DFT results

AlN(10-10) with one NH2 on each top Al and one H on each top N, recoil ejection of Al(NH2) from the surface, kick along the outward normal to the group Al(NH2) as a whole, which has 3 Al-N bonds to the surface and whose Al lies 2.49 Å below the highest atom, 0.93 nm² cell at 0 K, one trajectory after a recoil of 17.25 eV
functional: r2SCAN molecular dynamics
magnetic moment within the Al(NH2)'s atomic spheres (at 6.17 fs): 0.00 μB
magnetic moment within the Al(NH2)'s atomic spheres (at 12.6 fs): 0.00 μB
magnetic moment within the Al(NH2)'s atomic spheres (at 19.36 fs): 0.00 μB
magnetic moment within the Al(NH2)'s atomic spheres (at 28.2 fs): 0.00 μB
magnetic moment within the Al(NH2)'s atomic spheres (at 37.2 fs): 0.00 μB
magnetic moment within the Al(NH2)'s atomic spheres (at 49.2 fs): 0.14 μB